First-principles data

Calculations on tetragonal InGa2P3 (I-4m2, No. 119) with GGA-PBEsol yield a polycrystalline shear modulus in the Voigt-Reuss-Hill approximation of 43.86 GPa, a VRH Young's modulus of 110.8 GPa, a stiffness matrix element C11 of 144.2 GPa, a stiffness matrix element C12 of 30.08 GPa and a stiffness matrix element C13 of 57.65 GPa.

With GGA-PBE, we obtain for orthorhombic Na6Cl5I (Cmmm, No. 65) (+1% biaxial strain parallel to (001)) an effective mass of electrons of 0.37 m₀.